Simulation summary

Compound & Symmetry & System & Method & Remark & Mean ε_trans [%] \\
\hline
CoFe & P-6m2 & +2% uniaxial deformation along [0001] & GGA-PBE & doubtful & -0.421 \\
ordered Mg0.5Cd0.5Te & P-4m2 & -1.2% uniaxial deformation along [001] & GGA-PBEsol & - & 0.481 \\
RuRhAl2 & P4/mmm & +1% uniaxial deformation along [110] & GGA-PBE & - & -0.247 \\
ordered AlAs0.5Sb0.5 & P3m1 & -1% uniaxial deformation along [0001] & GGA-PBE & - & 0.191 \\